With SevenNet-l3i5 (machine-learned potential), we obtain for γ-CuTi [P4/nmm] (+1.5% equibiaxial strain in (110)) an energy relative to the unstrained structure of 4.535 meV/atom and an average in-plane stress (tensile positive) of 3.277 GPa. Calculations on SnCdCu2Te4 [I-42m] (ε_[100] = +0.75%, uniaxial) with r2SCAN+rVV10 yield an energy relative to the unstrained structure of 0.185 meV/atom and a σ (uniaxial, tension positive) of 0.267 GPa. Calculations on CaZrHf2O7 [C2] (+1% biaxial strain in the (001) plane) with r2SCAN+rVV10 yield an energy relative to the unstrained structure of 1.763 meV/atom and an average in-plane stress (tensile positive) of 1.846 GPa. With PET-MAD-S 1.6+D3(BJ) (machine-learned potential), we obtain for GeAsSe [Pnna] (+3% biaxial strain in the (001) plane) an energy relative to the unstrained structure of 11.97 meV/atom and an average in-plane stress (tensile positive) of 2.412 GPa. With DFT (PBEsol), we obtain for Ge5SSe3Te [R3m] (+0.5% equibiaxial strain in (0001)) an energy relative to the unstrained structure of 0.382 meV/atom and an average in-plane stress (tensile positive) of 0.554 GPa. Calculations on HgCdSeTe [R3m] (+1% equibiaxial strain in (0001)) with SevenNet-l3i5+D3(BJ) (machine-learned potential) yield an energy relative to the unstrained structure of 1.385 meV/atom and an average in-plane stress (tensile positive) of 0.691 GPa. Calculations on α-AlAgO2 (+1.6% (0001) biaxial strain, out-of-plane dimension fixed) with PET-MAD-S 1.6+D3(BJ) (machine-learned potential) yield an energy relative to the unstrained structure of 6.639 meV/atom and an average in-plane stress (tensile positive) of 5.871 GPa. Calculations on LuY3Ba4O10 [Cm] (-3% equibiaxial strain in (010)) with PET-OMat-S (machine-learned potential) yield an energy relative to the unstrained structure of 15.50 meV/atom and an average in-plane stress (tensile positive) of -4.634 GPa. With DFT (PBEsol), we obtain for In2Cu3Ni [P-3m1] (+2.4% equibiaxial strain in (10-10)) (remark: doubtful) an energy relative to the unstrained structure of 6.929 meV/atom. With PET-OMat-S+D3(BJ) (machine-learned potential), we obtain for SbNTe [P21/c] (+3% (001) biaxial strain, out-of-plane dimension fixed) (remark: doubtful: it relaxed to a cell whose proportions differ from the given one's by over 8%) an energy relative to the unstrained structure of 2.485 meV/atom and an average in-plane stress (tensile positive) of 0.352 GPa. With r2SCAN+rVV10, we obtain for LuNaO2 [P63/mmc] (+2% axial strain along [1-100] at fixed cross-section) an energy relative to the unstrained structure of 4.066 meV/atom and a σ (uniaxial, tension positive) of 4.903 GPa. With r2SCAN meta-GGA, we obtain for Ir3CoSb4Te4 [R3] (-1.2% equibiaxial strain in (0001)) an energy relative to the unstrained structure of 5.045 meV/atom and an average in-plane stress (tensile positive) of -3.168 GPa.